When Mg_Si–B_Si in 4H-silicon carbide (4H polytype, charge +1, spin 1, on the quasi-cubic site of Si and the quasi-cubic site of Si, about C1 symmetry, nucleus: C with 3 Si at 1.86 to 1.87 Å and 1 Mg at 2.19 Å, 3.37 Å from the atom with the most spin) is calculated with r²SCAN on HSE06 geometries (remark: in a test radical the isotropic part was over 25% off the all-electron value), the A_iso(¹³C) is 32.4 MHz and the b(¹³C) (where A∥ = a + 2b) is 18.6 MHz.

We ran PBEsol on HSE06 geometries on Sn on C's site next to a vacancy of C in C in Fd-3m (charge -1, spin 1/2, about C2h symmetry, nucleus: C with 4 C at 1.52 to 1.56 Å, 1.52 Å from the atom with the most spin, mean of 4 alike) (remark: not a gapped ground state in this method) and found that its A_iso(¹³C) is -4.29 MHz, its b(¹³C) (where A∥ = a + 2b) is 0.95 MHz and its spin-up minus spin-down electron count in the atom's Voronoi cell is 0.005 electrons.